formula	symmetry	case	functional	remark	result	expt.
BaRh2GaAs	I4mm, No. 107	ε_biax = -0.5% in the (100) plane	r2SCAN meta-GGA	-	density of states within about 0.2 eV of the Fermi level 0.266 states/eV per atom; energy relative to the unstrained cell 0.376 meV/atom; mean in-plane stress, positive in tension -0.592 GPa	-
V3CrMo	Cmcm, No. 63	-	r2SCAN meta-GGA	-	volume 13.2 Å³ per atom	-
MgCd2ZnS2O2	Pm, No. 6	-	TPSS	doubtful: it includes the strain energy of another functional's geometry	energy of formation -1.20 eV per atom	-
Ca4La4IrRu	I4/mmm, No. 139	-	optB88-vdW	-	density of states within about 0.4 eV of the Fermi level 0.924 states/eV per atom	-
In2AlNAs2	I-4m2, No. 119	ε_biax = +1% in the (001) plane	PET-OMat-S (machine-learned potential)	-	volume 22.7 Å³ per atom	-
AuCu3Zn4	P4/mmm, No. 123	-	HSE06 hybrid DFT	-	theoretical band gap 0.00 eV	-
HfPd2	I4/mmm	-	MACE-MPA-0 (machine-learned potential)	-	lowest optical phonon at the zone centre (negative if imaginary) 99.94 cm⁻¹	-
Na4SeS	P4/mmm, No. 123	SL with (m, n) = (1, 1)	DFT-LDA	-	volume 23.1 Å³ per atom	-
Rb2K2Sr3CaP4	Fmm2, No. 42	-	MACE-MPA-0+D3(BJ) (machine-learned potential)	-	shear modulus (Hill average) 9.97 GPa; Young's modulus (Hill average) 26.37 GPa; Poisson's ratio (Hill average) 0.323; longitudinal speed of sound in a polycrystal 3.685 km/s; transverse speed of sound in a polycrystal 1.886 km/s; elastic Debye temperature 195.4 K	-
Rh2Ir	Immm, No. 71	-	DFT (PBEsol)	-	bulk modulus 330 GPa	-
V3Hg	Pm-3n, No. 223	-	PBEsol+DMFT	-	largest lasting moment of a d shell in the paramagnet 0.633 μB; largest instantaneous moment of a d shell 2.039 μB; mass enhancement of the quasiparticles 1.705	-
Cu6SnWS8	F-43m, No. 216	-	HSE06 hybrid DFT	-	volume 20.2 Å³ per atom	-
MgAl2O4	R3m	-	HSE06+BSE	-	refractive index at 589 nm with excitons 1.768	MgAl2O4 (spinel, Fd-3m): refractive index 1.718 (at 589 nm)
TaNb5N6	P-6m2, No. 187	-	DFT (PBEsol)	-	energy of formation -1.31 eV per atom	-
AuPd2In3	P4/mmm, No. 123	-	r2SCAN meta-GGA	-	resistivity times mean free path, ρλ (along c) 12.64 10⁻¹⁶ Ω m²	-
NbSnS2Se2	P-1, No. 2	-	r²SCAN+D3(BJ)	-	volume 23.4 Å³ per atom	-
LuGa4AlP6	P3m1, No. 156	-	PET-OMat-S (machine-learned potential)	without LO-TO splitting	top optical phonon 441 cm⁻¹	-
GdCuOSe	P4/nmm	+2.25% uniaxial strain along [100]	MACE-MPA-0 (machine-learned potential)	-	volume 17.4 Å³ per atom	-
AgCuCdSiTe4	I-4, No. 82	ε_biax = +1% in the (110) plane	r²SCAN+SOC	-	volume 30.1 Å³ per atom	-
CuGeP2	I-42d, No. 122	+2% biaxial strain in (001), no Poisson relaxation	HSE06 hybrid DFT	-	density of states within about 0.2 eV of the Fermi level 0.441 states/eV per atom; energy relative to the unstrained cell 8.029 meV/atom; mean in-plane stress, positive in tension 3.347 GPa	-
CsLiHgTe2	Cmme, No. 67	-	r2SCAN meta-GGA	-	volume 37.1 Å³ per atom	-
Sr2AgCuS4	C2/m, No. 12	-	r2SCAN meta-GGA	without LO-TO splitting	top optical phonon 310 cm⁻¹	-
BaSrInGaAl2	Imm2, No. 44	-	r2SCAN meta-GGA	-	theoretical band gap 0.00 eV	-
V6PtAl	Pm-3, No. 200	-	r2SCAN meta-GGA	-	density of states within about 0.2 eV of the Fermi level 1.143 states/eV per atom	-